First-principles data

| Compound | Symmetry | System | Theory | Remark | Highest zone-center phonon frequency [cm-1] |
|---|---|---|---|---|---|
| hexagonal SnZnSeTe | No. 186 | - | rVV10 | without LO-TO splitting | 207 |
| tetragonal ScInBiO2 | No. 107 | +1.2% biaxial strain in the (001) plane | MACE-MPA-0 (machine-learned potential) | without LO-TO splitting | 515 |